DFT results

## Cu7Si in Fm-3m
r2SCAN results
calculated density: 8.53 g cm⁻³
signed distance to the hull of all other phases (positive above): 12 meV atom⁻¹
atomization energy per atom: 4.03 eV per atom
total DOS at the Fermi energy: 0.23 per eV per atom